Computed values

formula	method	remark	forward reaction barrier relative to the local minimum directly before the TS [eV]	transition-state energy relative to the local minimum just after it on the reaction path [eV]
the reaction AlH(CH3)2I* → AlH(CH3)I* + CH3* on θ-CuAl2(101)	non-spin-polarized r2SCAN+rVV10//rev-vdW-DF2 in VASP	the same calculation in rev-vdW-DF2 missed its lab check; these minima needn't be the lowest	0.321	0.667